HSE06 predicts that polar orthorhombic (Pca2_1) Hf0.5Zr0.5O2, Gd on 12.5% of cation sites, Si on 6.25% of cation sites, compensating O vacancies on 3.12% of O sites (fully relaxed, single Hf13Zr13Gd4Si2O62 SQS) (remark: not checked against measurements; the polar phase is strongly distorted; a more distorted form of the stress-free polar phase is lower; 4f levels left out) has a calculated energy gap (counting any defect levels) of 5.51 eV.

HSE06 on r2SCAN+rVV10 geometries predicts that Mn-doped layered hexagonal ZnO (25% of cation sites, layers held flat) (fully relaxed, single Zn36Mn12O48 SQS) (remark: this method missed its lab check; a structure has almost no gap, so the k-mesh may be too coarse) has a calculated energy gap (counting any defect levels) of 0.89 eV.

r2SCAN gives In-doped layered hexagonal GaN (8.33% of cation sites, layers held flat) (film constrained in plane to the (0001) net of the wurtzite phase, equibiaxial strain 0%, alloy modeled by one Ga44In4N48 SQS) (remark: the same calculation in HSE06 missed its lab check) a calculated energy gap (counting any defect levels) of 2.18 eV.

HSE06 on r2SCAN+rVV10 geometries predicts that a bilayer of ZrSSe (S-Zr-Se from the bottom) in AbC AbC stacking (stacking sequence read from the bottom up, capital letters denote anions) (remark: not checked against measurements) has a calculated energy gap of 1.39 eV.

HSE06 on r2SCAN+rVV10 geometries gives the Ruddlesden-Popper phase Sr5Ti4O13 with 1 La-for-Sr and 1 Al-for-Ti substitutions per 2 formula units (minimum-energy configuration among those examined, symmetry C2, at zero applied stress) (remark: not checked against measurements) a calculated energy gap of 3.18 eV.

HSE06 on r2SCAN+rVV10 geometries gives lutetium-doped HfO2, monoclinic P21/c polymorph, 6.25% cation-site substitution, 1.56% of O sites vacant as compensation (-2% biaxial strain relative to the polar phase's (111) plane, lowest-energy orientation for this phase, one Hf30Lu2O63 SQS cell) (remark: not checked against measurements; the monoclinic phase is strongly distorted) a calculated energy gap (counting any defect levels) of 5.30 eV.

HSE06 on r2SCAN+rVV10 geometries gives wurtzite GaN co-doped with Li (4.17% of cation sites) and Si (8.33% of cation sites) (stress-free, single Ga42Si4Li2N48 special quasirandom structure, lowest-barrier path found without constraints for polarization reversal in 48 formula units) a calculated energy gap (at the transition state) of 2.88 eV.

HSE06 on r2SCAN+rVV10 geometries predicts that layered hexagonal Al0.67Sc0.33N co-doped with 4.17 cat% Mg and 4.17 cat% Si, held flat (fully relaxed, single Al28Sc16Si2Mg2N48 SQS) (remark: this method missed its lab check) has a calculated energy gap (counting any defect levels) of 2.82 eV.

HSE06 on r2SCAN+rVV10 geometries gives wurtzite Zn0.67Mg0.33O with Be on 4.17% of the cation sites (stress-free, one quasi-random Zn30Mg16Be2O48 cell, uniform polarization reversal through the layered hexagonal structure) a calculated energy gap (at the transition state) of 3.41 eV.

HSE06 on r2SCAN+rVV10 geometries gives P6_3mc ZnS (at zero stress) (remark: this method missed its lab check) a calculated energy gap of 3.50 eV.

HSE06 on r2SCAN+rVV10 geometries gives polar orthorhombic (Pca21) Hf0.25Zr0.75O2 with Sc on 12.5% of the cation sites and compensating vacancies on 3.12% of the O sites (stress-free, one quasi-random Zr21Hf7Sc4O62 cell, uniform polarization reversal through the tetragonal structure) a calculated energy gap (at the transition state) of 5.40 eV.

HSE06 on r2SCAN+rVV10 geometries predicts that lithium and silicon co-doped AlN, rocksalt phase, at 4.17% and 8.33% of the cation sites, respectively (fully relaxed, single Al42Si4Li2N48 SQS) (remark: this method missed its lab check) has a calculated energy gap (counting any defect levels) of 5.07 eV.

HSE06 on r2SCAN+rVV10 geometries gives wurtzite ZnO with Na on 8.33% of the cation sites and compensating vacancies on 4.17% of the O sites (stress-free, one quasi-random Zn44Na4O46 cell) (remark: this method missed its lab check) a calculated energy gap (counting any defect levels) of 2.26 eV.

HSE06 on r2SCAN+rVV10 geometries predicts that cation-deficient wurtzite ZnO with 4.17% of cation sites vacant to compensate Al on 8.33% of cation sites (stress-free, single Zn42Al4O48 special quasirandom structure, lowest-barrier path found without constraints for polarization reversal in 48 formula units) has a calculated energy gap (at the transition state) of 2.55 eV.

HSE06 on r2SCAN+rVV10 geometries gives Nd-doped polar orthorhombic HfO2 (Pca2₁) with Nd on 6.25% of cation sites and charge-compensating vacancies on 1.56% of O sites (0% biaxial strain relative to the polar phase's (001) plane, lowest-energy orientation for this phase, one Hf30Nd2O63 SQS cell) (remark: not checked against measurements; 4f levels left out) a calculated energy gap (counting any defect levels) of 4.94 eV.

HSE06 on r2SCAN+rVV10 geometries gives wurtzite ZnO doped with 25% Be on the cation sites ((0001) film, in-plane biaxial strain -2%, a single quasi-random Zn36Be12O48 configuration, best (lowest) unconstrained path found for reversing P in 48 f.u.) a calculated energy gap (at the transition state) of 3.41 eV.